Computed values

In experiments on Er (P63/mmc), the ordered moment is 9 μB (hcp, for Er, neutron diffraction). When Er (space group P6_3/mmc) is calculated with rev-vdW-DF2 (remark: 4f moments left out), the spin moment of erbium is 0.00 μ_B.